Simulation summary

α-cristobalite SiO2(101) with 4.9 single silanols per nm², C atom (in C4H9AlO; bonded to H, O and 2 C) of the adsorbed product of the step O-AlMe(OiPr)* + H → O-Al(OiPr)(CH2)* + H2 (earlier: AlMe2(OiPr) monomer binds at O-H and loses Me as CH4), coverage 0.61 per nm² by r2SCAN ΔSCF on r2SCAN+rVV10 geometries (remark: not checked against measurements; the product may have lower forms) -> ΔE_B(C 1s) relative to C bound to H, O and 2 C in the free Me2Al(OiPr) molecule -0.14 eV, initial-state part of the C 1s shift (relative to C bonded to H, O and 2 C in gaseous AlMe2(OiPr)) 0.44 eV, final-state (screening) part of the C 1s shift (relative to C bonded to H, O and 2 C in gaseous AlMe2(OiPr)) -0.58 eV
bare NiAl(110) surface, C atom (bonded to 3 H and N; C-N 1.45 Å; one of 2 alike) of intact adsorbed Ti(NMe2)4, 1.08 nm⁻² coverage by RPBE ΔSCF on r2SCAN+rVV10 geometries (remark: not checked against measurements; the hole is probably overscreened in this small cell; a charge-transfer final state, so the main line may lie higher) -> ΔBE(C 1s) relative to C bound to 3 H and N in TDMAT vapor, with the surface's pre-adsorption work function φ added 0.18 eV